Simulation summary

melt-quenched amorphous InGaZnO₄ (quench rate 270 K/ps), In atom (bonded to 5 O; 3.54 Å from the defect) at an O vacancy (charge +2; the missing O was bonded to 3 In and 1 Ga; nearest metals In at 2.0 Å, In at 2.2 Å, Ga at 2.8 Å, In at 2.8 Å and In at 3.5 Å); HSE06 on r2SCAN geometries (remark: such values missed their lab check, which had only other elements; a learned potential made the glass; the structure isn't a minimum in HSE06; includes a lasting rearrangement of the glass); nuclear quadrupole interaction constant C_Q(¹¹⁵In) 157 MHz
sinoite (Si₂N₂O), interstitial H neighboring B substituting for Si, charge 0, atom: B with 3 N at 1.48 to 1.49 Å, part of the defect; r²SCAN; net Bader charge on B in the ground state 2.24 e
gas-phase reaction MoO2Cl2(NH2Me) → MoO2Cl2 + MeNH2; a collision-limit estimate on ωB97M(2)//PBE0-D3(BJ) (remark: not checked against measurements); log10 of an upper bound on the high-pressure rate constant in s⁻¹ at 200 °C 8.9; log10 of an upper bound on the high-pressure rate constant in s⁻¹ at 300 °C 10.6; log10 of an upper bound on the high-pressure rate constant in s⁻¹ at 400 °C 11.8
Al₂O₃-covered, arsenic-terminated GaAs(001), Al atom (bonded to 5 O at 1.86 to 1.95 Å; 2.2 Å into the amorphous Al2O3 from the interface) in a stack; HSE06 ΔSCF (remark: atoms' shifts narrowly missed their lab check; one small model of the interface; the frozen core made Al's shifts 12% off in test molecules); aluminum 2p binding energy minus its average over the interior of the amorphous Al₂O₃ layer -0.36 eV
CoH + Cl⁺ + 2e⁻ channel in the electron ionization of gas-phase CoHCl; PBE0-D3(BJ)//ωB97X-D3(BJ) (remark: not checked against measurements); thermochemical threshold at 0 K 17.00 eV
interstitial O at the Σ7 (321)[-111] symmetric tilt grain boundary in bcc W, one O atom per 0.38 nm² of boundary, pulled along its normal at 0 K with the lateral lattice held, 60-site bicrystal 5.5 Å across at its narrowest with boundaries 13 Å apart, strain counted from the clean bicrystal's length; r²SCAN (remark: not fully relaxed); largest interstitial hole radius at 12% strain, measured to the nearest atom centre 2.7 Å; largest lateral slip between neighbouring atoms (at 12% strain) 1.1 Å
reaction Rh(MeCp)* + H* → Rh* + MeCpH* on Rh(111), MeCpH: 1-methylcyclopentadiene; harmonic transition-state theory on RPBE//rev-vdW-DF2 (remark: the saddle is only one stage's, and another may be higher; DFT didn't follow the whole path); log10 k_fwd (s⁻¹ per site, unit coverages) at 200 °C -8.1; log10 k_fwd (s⁻¹ per site, unit coverages) at 300 °C -4.6; log10 k_fwd (s⁻¹ per site, unit coverages) at 400 °C -2.2; lg(k_rev/s⁻¹) at 300 °C, site-normalised, unit coverages 8.7
fcc Rh(111)/hcp Ti(0001)/fcc Rh(111) heterostructure with an Ti thickness of 2 atomic planes, listed from the bottom up, matched at 16:13:16 surface cells, strained by up to 1%, each crystal's close-packed rows turned from the last one's by 14° then 14°, the two leads twinned; PBEsol (remark: the same calculation in r2SCAN missed its lab check; an idealized interface; a lower structure may exist); Wad (Ti/upper Rh) 5.58 J m-2
CoCp(CO)2 adsorbed on hydroxylated bixbyite Y2O3(111), with 3.1 bridging OH per nm², coverage 0.52 per nm², intact; RPBE-D3//r2SCAN+rVV10 (remark: not checked against measurements; a bond of the surface opens); binding energy to the surface (negative if bound) -1.09 eV
monoclinic HfO2 (space group P21/c), As on O's site, on the O site with 3 Hf neighbours at a mean 2.08 Å, net spin 0 μB at charge +1 and 1 μB at charge 0; HISS (remark: it has rearranged away from the named sites; one charge is never the lowest (negative U)); mass-weighted displacement ΔQ between charge states +1 and 0 5.28 amu^½ Å; maximum ionic displacement between the +1 and 0 charge states 0.49 Å
isolated system of one neutral cobalt atom and one neutral cesium atom, lowest electronic state found, the interaction energy over the bare nuclei's repulsion; scalar-relativistic r2SCAN (remark: not checked against measurements); screening function at an interatomic distance of 0.3 Å 0.127; screening function at an interatomic distance of 0.35 Å 0.0996; screening function at an interatomic distance of 0.4 Å 0.0798; screening function at an interatomic distance of 0.45 Å 0.0639; screening function at an interatomic distance of 0.5 Å 0.0506; screening function at an interatomic distance of 0.6 Å 0.0328
hydroxylated (0001) surface of α-Al₂O₃ at a bridging OH coverage of 15.3 nm⁻², band of the bend of OH bonded to two Al (mixed with the bend of OH bonded to two Al and Hf; the highest in wavenumber of 4 such; one mode per cell) at the reacting site after the step O-H* + Hf(MeCp)2Me(OMe) → O-Hf(MeCp)2(OMe)* + CH4, 1.4 nm² cell; rev-vdW-DF2 (remark: not checked against measurements; the product may have lower forms); per-cell infrared absorption intensity for light polarized normal to the surface 5.8 km/mol
aqueous-phase conversion of [NbO(OH)₄(H₂O)]⁻ to [NbO(H₃SiO₄)(OH)₃(H₂O)]⁻ by H₄SiO₄ with release of H₂O, ligand, in any protonation state: silicate; r2SCAN-D4/SMD//B3LYP-D4 with no outer waters (remark: not checked against measurements, and ωB97M-V/SMD's mean absolute error on binding constants is 8.1 log units); log Keq at 25 °C 4.4
amorphous 2:1:2 indium-gallium-zinc oxide, O atom (bonded to 1 In and 3 Zn; 3.51 Å from the defect) at interstitial H (charge +1; as a hydroxyl; nearest metals Zn at 2.5 Å, Zn at 2.5 Å, Zn at 2.5 Å, In at 2.6 Å and In at 2.7 Å); r²SCAN (remark: not checked against measurements; a learned potential made the glass; the structure isn't a minimum in HSE06; without the cell's charged background, about 0.2 eV higher per unit of positive charge; with the core hole its sign may differ); initial-state O 1s core-level binding energy shift relative to the O average in the defect-free film -0.31 eV; initial-state oxygen 1s core-electron binding energy minus that of the same atom without the defect -0.18 eV
single adsorbed magnesium atom on bare (0001)-oriented theta-TaN terminated by its tantalum plane; RPBE (remark: the same calculation in r2SCAN+rVV10 missed its lab check on barriers); adatom migration barrier for hopping in the most favourable direction 0.128 eV
SrZrO₃ perovskite, (110) film at 0% biaxial strain, space group P-1, pseudocubic axes a ≤ b; PBEsol (remark: not checked against measurements); lattice parameter along the a axis 4.083 Å; cell length b 4.094 Å; c-axis length 4.089 Å; volume per formula unit 68.36 Å³; avg. ∠M–X–M (X = anion linking MX₆ octahedra) 155.1 °; largest departure of a unit-cell angle from 90° 0.3 °